W(CH$_{3}$)$_{6}$ adsorbed on the silicon-terminated (112) face of tetragonal WSi$_{2}$ already carrying 14.5 silicon adatoms per square nanometer, cell cross-section 1.24 nm^2 / rev-vdW-DF2 (remark: this method missed its lab check on clean surfaces; an adsorbed state may be short-lived; the search may have missed a lower arrangement of the layer) / adsorption energy, with more negative values meaning stronger binding -0.69 eV
O2 adsorbed on Si/Ti-terminated C54-TiSi2(131) (axes a < b < c) / rev-vdW-DF2 (remark: this method missed its lab check; some starts fell apart, so it may be short-lived) / adsorption energy, with more negative values meaning stronger binding -3.19 eV / formation energy referenced to gas-phase H$_{2}$O and H$_{2}$ 1.66 eV
CF$_{2}$ on hexagonal La$_{2}$O$_{3}$(0001) fluorinated to 15.0 F per nm², molecular adsorbate, areal density 0.83 nm⁻² / r2SCAN+rVV10 (remark: not checked against measurements; one of several forms of this termination; the surface is metastable, as it has a lower form) / E$_{ad}$ (negative values indicate attraction to the surface) -0.60 eV
HBr on anatase TiO$_{2}$(001) after fluorination, bearing 4.7 terminal F per square nanometre, molecular adsorbate, areal density 0.78 nm⁻² / rev-vdW-DF2//r2SCAN+rVV10 (remark: not checked against measurements; the real surface's reconstruction is left out) / E$_{ad}$ (negative values indicate attraction to the surface) -0.30 eV
Ir(acac)3 adsorbate on the (211) face of Ir bearing an adlayer of 5.5 hydrogen atoms per square nanometer, 1.82 nm² cell, acac: acetylacetonate / optB88-vdW//rev-vdW-DF2 (remark: the same calculation in rev-vdW-DF2 missed its lab check on clean surfaces) / adsorption energy, with more negative values meaning stronger binding -2.01 eV / coverage-induced change in adsorption energy from the clean surface (positive if weaker) 1.31 eV
BCl$_{3}$ on the rutile GeO$_{2}$ (110) surface, bare, molecular adsorbate, areal density 0.93 nm⁻² / ωB97M-V//r2SCAN+rVV10 (remark: not checked against measurements; depends on the slab's thickness; at best metastable, as a reacted form is lower in r2SCAN+rVV10) / E$_{ad}$ (negative values indicate attraction to the surface) -0.82 eV
CO adsorbed on bare β-Si3N4(10-10), coverage 0.76 per nm², intact / r2SCAN+rVV10 (remark: not checked against measurements; a bond of the surface opens) / E$_{ad}$ (negative values indicate attraction to the surface) -1.55 eV
NF$_{3}$ on Si(100)-(2×1) with each dimer atom capped by a single F, molecular adsorbate, areal density 0.85 nm⁻² / ωB97M-V//r2SCAN+rVV10 (remark: not checked against measurements; at best metastable, as a reacted form is lower in r2SCAN+rVV10) / E$_{ad}$ (negative values indicate attraction to the surface) -0.23 eV
SiMe3(NHSiMe3) adsorbed on aminated monoclinic HfO2(001), with 3.8 bridging NH2 and 3.8 bridging OH per nm², coverage 0.95 per nm², intact / RPBE-D3//r2SCAN+rVV10 (remark: not checked against measurements; the surface is metastable, as it has a lower form) / E$_{ad}$ (negative values indicate attraction to the surface) -0.97 eV
Ru(tmm)(CO)3 adsorbed on Al-terminated RuAl(100) precovered with 22.3 Ru per nm², 1.61 nm² cell, tmm: trimethylenemethane / rev-vdW-DF2 (remark: this method missed its lab check on clean surfaces; an adsorbed state may be short-lived; it may split as it lands; the search may have missed a lower arrangement of the layer) / adsorption energy, with more negative values meaning stronger binding -5.45 eV
NO-adsorbed hydroxylated bixbyite In$_{2}$O$_{3}$ (111) surface, 3.4 bridging OH groups/nm², molecular adsorbate, areal density 0.56 nm⁻² / rev-vdW-DF2//r2SCAN+rVV10 (remark: not checked against measurements) / E$_{ad}$ (negative values indicate attraction to the surface) -0.37 eV
SiMe3(NMe2) adsorbed on fluorinated wurtzite ZnO(0001), with 5.6 bridging F per nm², molecular adsorbate, areal density 0.92 nm⁻² / rev-vdW-DF2//r2SCAN+rVV10 (remark: not checked against measurements; the slab has an unscreened polarization field; a bond of the surface opens) / E$_{ad}$ (negative values indicate attraction to the surface) -1.21 eV
Hf(NMe2)4 adsorbed on bare WC(0001), ending in W, molecular adsorbate, areal density 1.14 nm⁻² / vdW-DF2 (remark: the same calculation in r2SCAN+rVV10 missed its lab check; at best metastable, as a reacted form is lower in r2SCAN+rVV10) / E$_{ad}$ (negative values indicate attraction to the surface) -2.01 eV
adsorbed HCOOH on Ru(10$\bar{1}$5) with preadsorbed C$_{2}$H$_{5}$ at 5.9 per nm², cell cross-section 1.35 nm^2 / RPBE//rev-vdW-DF2 (remark: the same calculation in rev-vdW-DF2 missed its lab check on clean surfaces; the layer rearranges into a higher form than its reference, and a lower one may exist; the layer has a lower arrangement that the search missed; the search may have missed a lower arrangement of the layer) / adsorption energy, with more negative values meaning stronger binding 0.87 eV
MoO2Cl2 adsorbed on Mo(110) precovered with 10.7 CO per nm², 1.12 nm² cell / optB88-vdW//rev-vdW-DF2 (remark: the same calculation in rev-vdW-DF2 missed its lab check on clean surfaces; it may split as it lands) / adsorption energy, with more negative values meaning stronger binding -1.10 eV / coverage-induced change in adsorption energy from the clean surface (positive if weaker) 3.85 eV
atomic Cl adsorbed on Si-terminated NiSi2(111) precovered with 3.5 N(CH3)2 per nm², 1.15 nm² cell / r2SCAN+rVV10//rev-vdW-DF2 (remark: the same calculation in rev-vdW-DF2 missed its lab check on clean surfaces) / adsorption energy, with more negative values meaning stronger binding -3.46 eV / coverage-induced change in adsorption energy from the clean surface (positive if weaker) 0.21 eV
SiH$_{3}$Cl on the Si-terminated PtSi(011) surface (axes b < a < c) with a precoverage of 5.1 F per nm², cell cross-section 1.58 nm^2 / RPBE//rev-vdW-DF2 (remark: the same calculation in rev-vdW-DF2 missed its lab check on clean surfaces) / adsorption energy, with more negative values meaning stronger binding 0.28 eV / coverage-induced change in adsorption energy from the clean surface (positive if weaker) 0.10 eV
Al(hfac)I2 adsorbed on Al/Cu-terminated η2-CuAl(001) (axes b < c < a), hfac: hexafluoroacetylacetonate / RPBE//rev-vdW-DF2 (remark: the same calculation in rev-vdW-DF2 missed its lab check) / adsorption energy, with more negative values meaning stronger binding -0.79 eV / formation energy referenced to solid Al and gaseous HI, H$_{2}$O, CH$_{4}$, HF and H$_{2}$ 7.18 eV
CH$_{3}$ on the Si-terminated (112) surface of tetragonal MoSi$_{2}$ bearing 2.4 (CH$_{3}$)$_{3}$CN species per nm², cell cross-section 1.65 nm^2 / RPBE//rev-vdW-DF2 (remark: the same calculation in rev-vdW-DF2 missed its lab check on clean surfaces) / adsorption energy, with more negative values meaning stronger binding -1.83 eV
aniline adsorbed on α-quartz SiO2(0001) with 9.7 F per nm², coverage 0.70 per nm², intact / HSE06-D3//r2SCAN+rVV10 (remark: not checked against measurements) / E$_{ad}$ (negative values indicate attraction to the surface) -0.56 eV
AlCl3 adsorbed on Al-terminated γ-TiAl(110) precovered with 4.4 N(CH3)2 per nm², cell cross-section 1.37 nm^2 / optB88-vdW//rev-vdW-DF2 (remark: the same calculation in rev-vdW-DF2 missed its lab check on clean surfaces; the surface itself rearranges; the layer rearranges into a higher form than its reference, and a lower one may exist) / adsorption energy, with more negative values meaning stronger binding -1.16 eV
Al(acac)I2 adsorbate on Al-terminated NiAl(100), acac: acetylacetonate / rev-vdW-DF2 (remark: this method missed its lab check) / adsorption energy, with more negative values meaning stronger binding -3.75 eV / formation energy with Al(s), CH$_{4}$(g), H$_{2}$O(g), HI(g) and H$_{2}$(g) as reference species -2.33 eV
Al(CH$_{3}$)$_{3}$ adsorbate on Al-terminated Al$_{3}$Ti(110) bearing 17.9 Ti atoms nm⁻², cell cross-section 1.4 nm^2 / rev-vdW-DF2 (remark: this method missed its lab check on clean surfaces; the surface itself rearranges; the program warned about an electronic state; an adsorbed state may be short-lived; it may split as it lands) / adsorption energy, with more negative values meaning stronger binding -3.27 eV
PtF$_{3}$ on Pt(111) / rev-vdW-DF2 (remark: this method missed its lab check) / adsorption energy, with more negative values meaning stronger binding -3.49 eV / reaction energy of formation from solid platinum, gaseous HF and gaseous H$_{2}$ 2.25 eV